rVV10 gives C8H6I4 (P-1) (external pressure of 6 GPa) (remark: without LO-TO splitting) a top optical phonon of 3115 cm-1.
PBEsol+D3 predicts that C6H6BIO2 (P-1) has a theoretical smallest direct gap of 3.367 eV.
BEEF-vdW predicts that CdSn5Te6 (C2/m) (+1% biaxial strain in the (001) plane) has a theoretical band gap of 0.0 eV.
PBEsol gives NiCu6Al7 (P2/m) a shear modulus (Hill average) of 39.35 GPa, a Young's modulus (Hill average) of 107.7 GPa, a Poisson's ratio (Hill average) of 0.369, a longitudinal speed of sound in a polycrystal of 5.677 km/s, a transverse speed of sound in a polycrystal of 2.587 km/s and an elastic Debye temperature of 372.2 K.
HISS+SOC gives YPdAl5 (P4/mmm) (ε_[100] = +1%, uniaxial) a density of states within about 0.2 eV of the Fermi level of 0.259 states/eV per atom.
r2SCAN predicts that NbCr4Mo5 (P4/mmm) has a density of 9.139 g/cm³, a mean distance to the nearest neighbour of 2.623 Å, a lattice constant a of 3.045 Å, a lattice constant c of 15.29 Å and a mean distance from the Cr site to its 8 nearest neighbours of 2.616 Å.
r2SCAN gives LaCo2Ge2 (I4/mmm) a density of states within about 0.4 eV of the Fermi level of 0.736 states/eV per atom.
HSE06+D3 predicts that carbon diselenide (CSe2) (P4_2/mnm) (remark: doubtful: it relaxed to a cell whose proportions differ from the given one's by over 8%) has a theoretical smallest direct gap of 3.268 eV, an elastic constant C11 of 2.81 GPa, an elastic constant C12 of 2.68 GPa, an elastic constant C13 of 2.52 GPa, an elastic constant C33 of 3.83 GPa and an elastic constant C44 of 0.86 GPa.
PBEsol gives MoIr2Co (Ama2) (ε_[100] = +2%, uniaxial) a net moment of 0.1 μB/atom.
HSE12s predicts that SbN9 (R-3) (external pressure of 0.5 GPa) has a theoretical band gap of 3.8 eV.
SCAN+rVV10 gives C8H7Cl4N2O2 (P21/m) (at 4.5 GPa) a density of states within about 0.4 eV of the Fermi level of 0.034 states/eV per atom.
SevenNet-0+D3(BJ) (machine-learned potential) gives K2HgCl4 (C2/m) (remark: doubtful: it relaxed to a cell whose proportions differ from the given one's by over 8%) a shear modulus (Hill average) of 6.72 GPa, a Young's modulus (Hill average) of 18.31 GPa, a Poisson's ratio (Hill average) of 0.362, a longitudinal speed of sound in a polycrystal of 2.958 km/s, a transverse speed of sound in a polycrystal of 1.375 km/s and an elastic Debye temperature of 151.7 K.
LDA predicts that anatase-type zirconia (remark: doubtful: it includes the strain energy of another functional's geometry) has an energy relative to the P3121 structure of -422.3 meV/atom.
PBEsol gives In3AlP2Sb2 (P3m1) (+1% equibiaxial strain in (10-10)) a reflectance at 589 nm of 41.35 %, a refractive index at 589 nm of 4.370, an extinction coefficient at 589 nm of 0.984, a refractive index at 193 nm of 0.876 and an extinction coefficient at 193 nm of 2.299.
PBEsol predicts that SrPdFeP2 (F222) has a volume of 18 Å³/atom.
BEEF-vdW gives W3VS8 (P-6m2) (at the lattice parameters of W3VSe8) a density of states within about 0.4 eV of the Fermi level of 0.152 states/eV per atom, a spin polarisation near the Fermi level of -35.90 % and a largest spin moment on one atom of 0.920 μB.